DFT results

- h-BN, Sb(B) center: r2SCAN+rVV10 with HSE06 band edges (remark: the host's gap may be too narrow) charge-state transition level (+/0) referenced to the VBM 0.71 eV, charge-state transition level (+/0) under the CBM 4.80 eV, charge-state transition level (0/2-) referenced to the VBM 4.89 eV, charge-state transition level (0/2-) under the CBM 0.63 eV
- 2H-MoSe2 (monolayer, free-standing), defect: O2_Se: HSE06 (remark: such values missed their lab check) charge-state transition level (+/0) referenced to the VBM -0.22 eV, charge-state transition level (+/0) under the CBM 2.20 eV, vacuum-referenced (+1/0) charge transition level -5.94 eV, charge-state transition level (0/-) referenced to the VBM 2.01 eV, charge-state transition level (0/-) under the CBM -0.04 eV, vacuum-referenced (0/-1) charge transition level -3.71 eV
- t-HfO2, H(O) center: r2SCAN with HSE06 band edges (remark: the carriers may be the host's own; the host's gap may be too narrow; the carriers probably lie mostly on the host's atoms; this method missed its lab check) charge-state transition level (3+/+) referenced to the VBM 3.23 eV, charge-state transition level (3+/+) under the CBM 3.14 eV
- ordered Sc0.125Al0.875N (Cm, monoclinic), Mo(Al) center, ordered alloy, Wyckoff position 2a, coordinated by 4 N at an average distance of 1.91 Å: DD-RSH-CAM (remark: less sure for a partly filled d or f shell; a charge may not be stable) charge-state transition level (-/2-) referenced to the VBM 5.90 eV, charge-state transition level (-/2-) under the CBM 0.12 eV
- As2Se3 (C2/m), interstitial O: HSE06 (remark: a lower state may be missing; this method missed its lab check) charge-state transition level (0/2-) referenced to the VBM 0.56 eV, charge-state transition level (0/2-) under the CBM 0.46 eV
- tungstenite (WS2) (P63/mmc, hexagonal), Li(i) center: HSE06 + a hydrogenic model with r2SCAN's band mass (remark: a lower state may be missing; this method missed its lab check) charge-state transition level (+/0) referenced to the VBM 1.51 eV, charge-state transition level (+/0) under the CBM 0.08 eV
- nitrogen substituting for oxygen in amorphous indium gallium zinc oxide (In:Ga:Zn = 1:2:1), 3-fold O site, pre-defect distances 1.84/1.87 Å to Ga and 2.33 Å to Zn: HSE06 (remark: a learned potential made the glass; not checked against measurements, and a related check on crystals missed; one site in one model) charge-state transition level (+/-) referenced to the VBM 1.87 eV
- Ca-atom interstitial in amorphous SiCN:H film material with hydrogen concentration of 39 at.%, average of the lowest-energy sites of the cells: r2SCAN+rVV10 on r2SCAN geometries (remark: not checked against measurements; the glass is a bond-switching model) charge-state transition level (2+/0) referenced to the VBM 1.56 eV